Computed values

At the r²SCAN level, the (111) facet of EuErRuH6 (F-43m) (remark: on the ErH3 side of (111), next to Er and Eu) shows a dissociative chemisorption energy of H2 with fragments on neighbouring sites at the r²SCAN level of 0.20 eV.

According to r²SCAN, the (111) facet of Sc6Al2N (Fm-3m) (remark: on (111), next to Al and Sc) has a dissociative chemisorption energy of H2 with fragments on neighbouring sites at the r²SCAN level of -1.69 eV.

At the r²SCAN level, the (130) facet of ScHf6TaGe16 (C2) (remark: on the HfTaGe6 side of (130), next to Hf and Ta) shows a dissociative chemisorption energy of H2 with fragments on neighbouring sites at the r²SCAN level of -0.43 eV.

According to r²SCAN, the (0001) surface of Y5Ge3 (P63/mcm) (remark: on (0001), next to Y) has a dissociative chemisorption energy of H2 with fragments on neighbouring sites at the r²SCAN level of -2.32 eV.

At the r²SCAN level, the (201) facet of Mg3Ni2 (P4/mbm) (remark: on (201), next to Ni) shows a dissociative chemisorption energy of H2 with fragments on neighbouring sites at the r²SCAN level of -1.55 eV.

According to r²SCAN, the (110) facet of ordered Hg0.125Cd0.875Te (F-43m) (remark: on the CdTe side of (110), next to Cd, Hg and Te) has a dissociative chemisorption energy of H2 with fragments on neighbouring sites at the r²SCAN level of 1.08 eV.

At the r²SCAN level, the (100) facet of Sr2LaTaO6 (P21/c) (remark: on (100), next to La and O) shows a dissociative chemisorption energy of H2 with fragments on neighbouring sites at the r²SCAN level of -0.28 eV.

According to r²SCAN, the (010) facet of Pr5InAs4 (Cmcm) (remark: on the Pr side of (010), next to Pr) has a dissociative chemisorption energy of H2 with fragments on neighbouring sites at the r²SCAN level of -1.00 eV.

According to r²SCAN, the (0001) facet of Y5Tl2B8 (R-3m) (remark: on the Y side of (0001), next to Y) has a dissociative chemisorption energy of H2 with fragments on neighbouring sites at the r²SCAN level of -2.04 eV.

At the r²SCAN level, the (001) facet of ZrPdAu2 (Pmmn) (remark: on (001), nearest to Au) shows a dissociative chemisorption energy of H2 with fragments on neighbouring sites at the r²SCAN level of -0.05 eV.

At the r²SCAN level, the (001) facet of TaMoO4 (Pbcn) (remark: on (001), next to Mo and O) shows a dissociative chemisorption energy of H2 with fragments on neighbouring sites at the r²SCAN level of 0.09 eV.

At the r²SCAN level, the (01-12) surface of Ca12Bi8Sc11NbS16 (P-3m1) (remark: on the Ca6Bi4Sc3NbS8 side of (01−12), next to Nb) shows a dissociative chemisorption energy of H2 with fragments on neighbouring sites at the r²SCAN level of 0.04 eV.